According to LDA on r2SCAN+rVV10 geometries, a shorted capacitor of (0001)-oriented wurtzite-type AlN with (001)-oriented, VO₂-terminated SrVO₃ electrodes (8 cation layers in the film, cubic perovskite-type SrVO₃ strained to the film's in-plane lattice, sharp-interface monodomain model) (remark: not checked against measurements; an electrode reconstructed; sensitive to spin) has an electric field in the film perpendicular to the interfaces (positive in the polarisation direction) of -8.8 MV/cm.
At the r2SCAN level, an O atom (neighbours In at 2.09 Å (which has 5 O), In at 2.12 Å (6 O), In at 2.17 Å (6 O), In at 2.30 Å (5 O); 2.61 Å from the defect) at interstitial H (charge -1; as H on metal; nearest metals In at 1.9 Å, In at 2.0 Å, In at 2.9 Å, In at 3.1 Å and In at 3.1 Å) in amorphous In2O3 (remark: not checked against measurements; a learned potential made the glass; usually not the lowest form at this charge; without the cell's charged background, about 0.2 eV higher per unit of positive charge; with the core hole its sign may differ) shows an initial-state O 1s core-level shift (CLS) from the mean O binding energy in the defect-free film of 0.08 eV and an initial-state O 1s core-level binding energy shift relative to the same atom in the defect-free structure of -0.36 eV.
At the r2SCAN+rVV10 level, the ferroelectric orthorhombic phase of HfO₂ with 12.5% Ce on cation sites, the dopants filling neighbouring cation layers perpendicular to [100] one after another (σ = 0, Hf₂₈Ce₄O₆₄ supercell) (remark: not checked against measurements) shows an average high-frequency dielectric constant ε∞ of 5.03.
According to r2SCAN + T-matrix and Boltzmann transport, the point defect Cl_N in zinc-blende BN (charge state +2, free-carrier scattering neglected, defect concentration 1 × 10²⁰ cm⁻³, T = 300 K, RTA) (remark: this method missed its lab check on dopants that give free carriers; the defect's scattering is probably a little low) has a frequency below which phonons carry 50% of the heat of 6.6 THz and a phonon mean-free-path threshold below which 50% of heat conduction occurs of 450 nm.
According to LDA, wurtzite-type ZnO with strontium substituted on 4.17% of the cation sites (zero stress, one Zn₄₆Sr₂O₄₈ special quasirandom structure (SQS)) (remark: not checked against measurements) has a cell length a of 3.215 Å and a c-axis length of 5.178 Å.
At the r2SCAN+rVV10//rev-vdW-DF2 level, CH₂C(C)C(C)CHO* dissociation to CH₂C(C)C(C)CO* + H* at the (0001) surface of ruthenium (remark: not checked against measurements) shows a reaction energy for separately adsorbed reactants and products of 0.16 eV.
According to harmonic transition-state theory on r2SCAN+rVV10//rev-vdW-DF2, the reaction SiCl2I2* → SiClI2* + Cl* on Ru/Si-terminated CsCl-type RuSi(110) (remark: the same calculation in rev-vdW-DF2 missed its lab check on barriers; the path may rise further; it probably has a faster way to split; only an estimate, as no saddle converged; further bonds break past the saddle) has a base-10 logarithm of the forward reaction rate constant in s⁻¹ at 200 °C of 11.5, a base-10 logarithm of the forward reaction rate constant in s⁻¹ at 300 °C of 11.6, a base-10 logarithm of the forward reaction rate constant in s⁻¹ at 400 °C of 11.7, a log10 of the reverse rate coefficient in s⁻¹ per surface site at 300 °C, for unit coverages of the reacting species of 0.5 and a log10 of the fraction of gas-phase collisions with the surface that lead to reaction at 300 °C of 0.0.
At the HSE06-D3//r2SCAN+rVV10 level, HCl on fluorinated monoclinic ZrO₂(001) with F_br at 7.5 nm⁻² (coverage 0.93 per nm², reacted: split into Cl (on Zr) and H (on O), 1 Cl-H bond opened) (remark: not checked against measurements) shows a reactive adsorption energy from the gas (negative if exothermic) of -1.33 eV.